1. sulfur replacing one molybdenum atom 2.3 Å below the tetragonal MoSi2(110) surface terminated by molybdenum and silicon, S relaxes off the site: r²SCAN+rVV10 on rescaled rev-vdW-DF2 geometries (remark: the same calculation in rev-vdW-DF2 missed its lab check on pure metals) E_sub (S from H2S(g) − H2(g), Mo to Mo(s)) 4.25 eV, energy of the impurity at this site relative to the same kind of site 4.6 Å deep (negative means more stable here) -1.21 eV
2. Rh_Nb in NbSi2(10-12) (Si-terminated, site depth 0.7 Å): RPBE on rescaled rev-vdW-DF2 geometries (remark: the same calculation in rev-vdW-DF2 missed its lab check on pure metals) substitution energy of Rh for Nb relative to bulk Rh and bulk Nb -0.33 eV, energy of the impurity at this site relative to the same kind of site 4.1 Å deep (negative means more stable here) -1.15 eV
3. TiSi(210) slab with one Hf atom substituted at the Si site 3.4 Å below its Si/Ti-terminated surface, axes b < c < a: RPBE on rescaled rev-vdW-DF2 geometries (remark: the same calculation in rev-vdW-DF2 missed its lab check on pure metals) substitution energy of Hf for Si relative to bulk Hf and bulk Si 3.65 eV, energy of the impurity at this site relative to the same kind of site 5.0 Å deep (negative means more stable here) 0.21 eV
4. zinc in place of an tungsten atom in amorphous W39Si23N38, mean over sites: DFT-r2SCAN (remark: not checked against measurements; a learned potential made the glass) substitutional energy with respect to bulk zinc and bulk tungsten 0.42 eV